Simulation summary

We ran DFT-PBEsol on CsKCd2As2 (P-3m1) and found that its average volume per atom is 31.6 Å³/atom.

When RhNiZn2 (P4/mmm) is calculated with DFT-r2SCAN, the average volume per atom is 12.5 Å³/atom.

When Sr2AlO4 (I4/mmm) is calculated with SevenNet-0 (machine-learned potential), the average volume per atom is 13.3 Å³/atom.

We ran DFT-HSE06 on TiCu3 (Pm-3m) (remark: doubtful) and found that its average volume per atom is 13.6 Å³/atom.